Q: What does PBEsol ΔSCF on r2SCAN+rVV10 geometries give for an Al atom (in CH3Al; bonded to C, and to 3 O of the surface) of the adsorbed product of the step O-H* + O-AlMe2* → (O)2AlMe* + CH4 (earlier: AlMe3 monomer binds at O-H and loses Me as CH4) on am-Ta2O5 with a surface OH concentration of 4.7 per nm² (coverage 0.79 per nm²) (remark: its lab check passed, but had no case like this; one small patch, and a learned potential made the glass; the surface is metastable, as it has a lower form; its calibration, in a metal, may not carry over; the product may have lower forms)?
A: The Al 2p3/2 binding energy (referenced to the vacuum level of the adsorbate-free surface, calibrated to one measured line) is 78.33 eV.

Q: What does HSE06 ΔSCF on r2SCAN geometries give for Sn on In's site next to interstitial H in CuAu-I ordered InGaAs2 (P-4m2) (In and Ga in alternate (001) planes (the real alloy is mostly random), charge 0, atom: Sn with 1 H at 1.83 Å and 4 As at 2.61 to 2.88 Å, part of the defect) (remark: such values missed their lab check, which had only other elements; one k-point can split like atoms by about 0.3 eV)?
A: The Sn 3d core-level binding energy shift relative to substitutional Sn on the In site in charge state +1 is -0.67 eV.

Task: estimate the RPBE on r2SCAN geometries result for Ca diffusion by exchange with a vacancy in W (No. 229) (on W's site, paired with a vacancy of W) (remark: the same calculation in r2SCAN missed its lab check on differences between solutes).
Answer: diffusion activation energy at the equilibrium vacancy concentration 4.52 eV and diffusion activation energy at constant vacancy concentration 1.28 eV

Task: estimate the ωB97X-D3(BJ) result for the TaBr3Cl2 + HCl → TaBr2Cl3 + HBr TS (protolysis, gas phase) (singlet path).
Answer: magnitude of the imaginary wavenumber 543 cm-1 and Σq_Hirshfeld (atoms of reactant 1) 0.00 e

Q: What does GGA-PBEsol give for perovskite CaTiO3 with 1 Ba for Ca and 1 Zr for Ti in 8 formula units (one quasi-random cell, stress-free, space group P1, pseudocubic axes a ≤ b ≤ c) (remark: not checked against measurements; the perovskite cell's tilts and polarity may come from its cation order)?
A: The maximum absolute deviation of the lattice angles α, β, γ from 90° is 0.2 deg.

Task: estimate the r²SCAN result for a pair made of an O interstitial and Hf-site Si in ordered Hf0.5Zr0.5O2 (No. 7) (polar orthorhombic phase, Hf and Zr in alternate (001) planes, charge -2, at a 3-fold site of O, C1 symmetry).
Answer: mean Si–O distance (defect Si to 4 O neighbours) 1.679 angstrom and net spin magnetic moment 0 Bohr magnetons

Q: What does r2SCAN ΔSCF on r2SCAN+rVV10 geometries give for a C atom (bonded to 3 H and N; C-N 1.49 Å; one of 6 alike) of intact adsorbed Ti(NMe2)4 on bare (0001)-oriented β-Si3N4 surface (coverage 0.67 per nm²) (remark: its lab check passed, but had no case like this; the surface is metastable, as it has a lower form; at best metastable, as a reacted form is lower)?
A: The C 1s binding energy (referenced to the vacuum level of the adsorbate-free surface, calibrated to one measured line) is 291.33 eV.

Task: estimate the GGA-PBEsol result for the band of the Mo-O stretch of O bonded to Mo and Si (mixed with the Si-O stretch of O bonded to Mo and Si; one mode per cell) at the reacting site after the step O-H* + MoO2Cl2 → O-MoO2Cl* + HCl on (2×1)-reconstructed Si(100) surface with each dimer capped by one OH and one H and all OH on the same side of the row (1.2 nm² cell) (remark: not checked against measurements; the product may have lower forms).
Answer: IR band intensity per simulation cell (electric field along the surface normal) 0.4 km/mol